hydroxylated m-HfO2(-111) with 2.3 terminal and 2.3 bridging OH groups per nm², reaction Co(CO)3(NO) → Co(CO)2(NO)* + CO (neutral ligand's displacement), 1.31 nm² simulation cell | r2SCAN+rVV10 (remark: not checked against measurements; a more strongly bound state lies off this path) | reactant adsorption energy (negative if bound) -0.85 eV
β-Si3N4(0001) with 6.0 × 10¹⁴ NH2/cm² and 6.0 × 10¹⁴ NH/cm², etch step (*N)2(*NH)Si(OH) + H2O(g) + NH3(g) → (*N)2Si(OH)2···*NH2 + NH3(g) (H2O adding across the Si-N back bond (to *NH), with NH3 as the proton's relay), lateral cell size: 1.50 nm² | HSE06-D3(BJ)//r2SCAN+rVV10 (remark: r2SCAN+rVV10 missed its lab check on barriers; a higher saddle may lie on the way; a lower path may exist; the saddle covers only a later part of the step; the saddle covers only part of the step) | activation energy of the reverse reaction starting from the adsorbed products 1.01 eV
hydroxylated α-Al2O3(0001), with 15.3 bridging OH per nm², reaction O-AlMe(OiPr)* + O3 → O-Al(OiPr)(OOOMe)* (oxidant's insertion; following O-H* + AlMe2(OiPr) → O-AlMe(OiPr)* + CH4; the grafted Al is bonded to one O and one OH of the surface), 1.37 nm² cell | rev-vdW-DF2//r2SCAN+rVV10 (remark: not checked against measurements) | reactant adsorption energy (negative if bound) -0.45 eV
bare ruthenium (0001) substrate, band of the Mo-F stretch of F bonded to Mo and Ru (the higher in wavenumber of 2 such; one mode per cell) at the reacting site after the step MoF6 → MoF5* + F*, slab model with a cell area of 1.0 nm² | r2SCAN+rVV10 (remark: such values missed their lab check in r2SCAN+rVV10; the product may have lower forms) | harm. freq. 505 1/cm
hydroxylated anatase TiO2(001), with 4.7 terminal OH per nm², surface Ti atom (bonded to 5 O, and to Cl of the adsorbate; 1.5 Å below the adsorbate-free surface's top heavy atom) beside the adsorbed product of the step O-H* + TiCl4 → O-TiCl3* + HCl, coverage 0.78 per nm² | HSE06 ΔSCF on r2SCAN+rVV10 geometries (remark: its lab check passed, but had no case like this; the real surface's full reconstruction is left out; its calibration, in a metal, may not carry over; the product may have lower forms; less sure, as electrons probably drifted into a level that the hole pulls down; less sure for a transition metal in a compound) | BE(Ti 2p3/2) relative to E_vac of the surface prior to adsorption (single-line experimental calibration) 463.84 eV
Mo (Im-3m, no. 229), Ru-S pair (Ru on Mo's site and S on Mo's site), supercell of 108 sites, pair distance 3.27 Å, ideal sites 3.15 Å apart, 4 shared host neighbours | PBEsol on rescaled r2SCAN geometries (remark: the same calculation in r2SCAN missed its lab check on indium's pairs in Cu and Ag) | pair binding energy (positive when binding is favorable) 0.338 eV
Rh_2 on bare Si(100)-p(2×2) featuring buckled surface dimers, no passivation, putative ground state, reactive adsorption included | r2SCAN+rVV10 (remark: an atom lies within the surface; the lowest form lies wholly beneath the top layer; it reacts with the surface, and a lower structure may well be missing) | net Bader charge of the cluster -1.55 e
ferroelectric NbLiO3 (R3c, no. 161), interstitial Au | G₀W₀@r2SCAN + r2SCAN relaxation energies (remark: a lower state may be missing; spin-orbit coupling matters here, and is left out; less sure for a partly filled d or f shell; an unsure finite-size correction; the host's gap is unsure; the guest may have taken a host atom's site; not converged with the cell's size; not checked against measurements) | ε(+5/+3) − Ev 1.78 eV
bond scission in MoBr4* yielding MoBr3* + Br* on Si-terminated Mo3Si(110) after adsorption of an additional 8.9 Si atoms nm⁻², periodic surface cell of 1.35 square nanometres | rev-vdW-DF2 (remark: this method missed its lab check on clean surfaces' barriers; the saddle has no imaginary mode on a rigid slab; the clean surface was searched harder than the layer) | transition-state destabilization relative to the clean surface, both energies referenced to the gas (positive = less stable) 0.82 eV
gas-phase reaction between NiCl2 and SiF2 yielding the insertion product Ni(SiClF2)Cl | transition-state theory with Eckart tunneling on r2SCAN-D4//ωB97X-D3(BJ) (remark: the same calculation in ωB97M-V missed its lab check on rates; in ωB97M-V at 300 °C it's limited by collisions, so only an upper bound; needs a change of spin, so may be far slower; overstated, as the saddle lies below the reactants; may be far slower at low pressure) | log10 k_HPL (triplet pathway, T = 100 °C, k in cm³/molecule/s) -9.5 | log10 k_HPL (triplet pathway, T = 200 °C, k in cm³/molecule/s) -9.4 | log10 k_HPL (triplet pathway, T = 300 °C, k in cm³/molecule/s) -9.4 | log10 k_HPL (triplet pathway, T = 400 °C, k in cm³/molecule/s) -9.3
In-Zn-O in the amorphous phase (In:Zn at. ratio 5:1), H atom (of a hydroxyl; nearest O at 1.009 and 1.53 Å; its O has Zn at 2.17 Å (which has 4 O), In at 2.20 Å (5 O), In at 2.34 Å (3 O)) at interstitial H (charge -1; as a hydroxyl; nearest metals Zn at 2.2 Å, In at 2.4 Å, In at 2.5 Å, In at 2.7 Å and In at 3.1 Å) | HSE06 on r2SCAN geometries (remark: such values missed their lab check, which had only other elements; a learned potential made the glass; the structure isn't a minimum in HSE06; it may ionize in a larger cell; metals trap two of the electrons, and in HSE06 such forms are almost never as stable as charge +1; includes a lasting rearrangement of the glass) | ²H QCC (C_Q) 0.171 MHz | η (EFG) 0.02
reaction Ir(EtCp)(chd)* + O* → Ir(cyclo[CH2CHCHCHCHCH])(EtCp)* + OH* on Ir(211) precovered with 7.7 O per nm², 1.82 nm² cell, chd: 1,3-cyclohexadiene | harmonic transition-state theory on RPBE//rev-vdW-DF2 (remark: an adsorbate's ring lies on the surface, and has nearly left its metal; may be too fast, as any rise to the separated fragments isn't counted) | log10 of the forward rate constant in site⁻¹ s⁻¹ at 200 °C and unit coverages 5.9 | log10 of the forward rate constant in site⁻¹ s⁻¹ at 300 °C and unit coverages 7.2 | log10 of the forward rate constant in site⁻¹ s⁻¹ at 400 °C and unit coverages 8.0
the gas-phase protolysis Rh(CH2CHCHCH2)Cp + CH3SH → Rh(CH2CHCHCH2)(CH3S) + CpH | PW6B95-D3(BJ)//ωB97X-D3(BJ) (remark: the same calculation in ωB97M-V missed its lab check on transition metals' reaction enthalpies) | ΔH_rxn at 298 K 124.3 kJ/mol
ZrHfO4 (P-1, no. 2), Co replacing Hf, ordered phase of the alloy, optimal growth conditions for incorporation, chemical potentials of -1.77 eV (Co) and -9.21 eV (Hf) relative to their elemental references | r2SCAN with HSE06 band edges (remark: not checked against measurements) | formation energy (charge +1, Fermi level at VBM) 1.86 eV | formation energy (charge 0, Fermi level at VBM) 2.73 eV | formation energy (charge -1, Fermi level at VBM) 4.12 eV | formation energy (charge -2, Fermi level at VBM) 6.49 eV | formation energy (charge -3, Fermi level at VBM) 11.72 eV | defect formation energy E^f for a mid-gap Fermi level 1.11 eV
substitutional carbon on the oxygen site with additional hydrogen in the vicinity of the amorphous Al2O3/bixbyite In2O3(001) interface, 2.5 Å from interface 1, on the bixbyite In2O3 side | HISS (remark: one site in one model; shallow levels aren't counted; the passivant doesn't stay bonded at the defect; includes a wider rearrangement of the stack; its depth differs with its charge) | thermodynamically stable charge state q at EF = Ev of bixbyite In2O3 7 e | stable charge state with the Fermi level at the conduction band minimum of bixbyite In2O3 -1 e
Pca2₁ Hf0.5Zr0.5O2 with 3.12% Sc on cation sites and 1.56% H on anion sites, zero pressure, one Zr16Hf15ScO63H SQS | r2SCAN+rVV10 | mean Born effective charge on Sc atoms 3.90 e | mean Born effective charge on Hf atoms 5.24 e | mean Born effective charge on Zr atoms 5.32 e | mean Born effective charge on O atoms -2.64 e | mean Born effective charge on H atoms -0.98 e
oxygen interstitial near the interface between monoclinic HfO2(001) and amorphous SiO2, 6.3 Å into the monoclinic HfO2 from interface 1, bonded to 3 Hf + 1 O at charge +2, bonded to 3 Hf at charge -2 | TASK (remark: one site in one model; the same calculation in HSE06 missed its lab check) | (+2/0) charge transition level above the VBM of monoclinic HfO2 0.60 eV
bare hexagonal La2O3(0001), C atom (bonded to 3 H and O) of intact adsorbed MeOH, coverage 0.83 per nm² | PBEsol ΔSCF on r2SCAN+rVV10 geometries (remark: not checked against measurements; at best metastable, as a reacted form is lower; a little less sure, as it converged slowly) | C 1s binding energy shift relative to C bonded to 3 H and O in gas-phase methanol -1.44 eV
Al3Ru2 (I4/mmm, no. 139), Ge replacing Ru | r2SCAN (remark: not checked against measurements) | defect formation energy of dissolved Ge, chemical potentials fixed by bulk Ge and bulk Ru 2.49 eV
reaction Ni(CO)* → Ni* + CO* on Ni-terminated δ-Ni2Si(100) (axes b < a < c) precovered with 15.3 Si per nm², periodic surface cell of 1.05 square nanometres | rev-vdW-DF2 (remark: this method missed its lab check on clean surfaces' barriers; the surface itself rearranges; the barrier may be far too high, as the path may not begin at the reactant's lowest pose) | transition-state energy relative to the separately adsorbed products 0.25 eV
P-doped Σ13 (431)[-111] symmetric tilt GB in fcc Cu, taking the place of copper atoms, 3.07 solute atoms per square nanometre | PBEsol + Landauer transport (remark: the same calculation in r2SCAN missed its lab check on pure metals' clean boundaries; may not be converged) | solute contribution to the specific grain boundary resistance 0.297 fΩ m² | area-specific resistance 0.437 fΩ m² | mean reflection coefficient for electrons 33.6 % | Landauer conductance per unit cross-sectional area 0.7680 ×10¹⁵ S/m²
YAl3N4 (Cm), Re on Y's site, an ordered alloy | DD-RSH-CAM | emission FWHM at 300 K for hole capture in charge state +1 0.58 eV
one Pd adatom on a (101) α-cristobalite SiO2 slab with 4.9 F atoms/nm², no reaction with the surface | HSE06+D3(BJ)//r2SCAN+rVV10 (remark: the same calculation in r2SCAN+rVV10 missed its lab check; an atom lies within the surface) | atomic binding energy to the surface, referenced to the atom in vacuum (positive if bound) 0.44 eV
gaseous RuF2(CO), name: carbonyldifluororuthenium | G0W0@ωB97X-D3(BJ)//ωB97X-D3(BJ) (remark: not checked against measurements) | binding energy of the occupied level numbered 1 from the HOMO, degenerate sets counted once 9.8 eV | binding energy of the occupied level numbered 2 from the HOMO, degenerate sets counted once 10.5 eV | binding energy of the occupied level numbered 3 from the HOMO, degenerate sets counted once 10.9 eV | binding energy of the occupied level numbered 4 from the HOMO, degenerate sets counted once 11.1 eV | binding energy of the occupied level numbered 5 from the HOMO, degenerate sets counted once 11.5 eV | binding energy of the occupied level numbered 6 from the HOMO, degenerate sets counted once 12.0 eV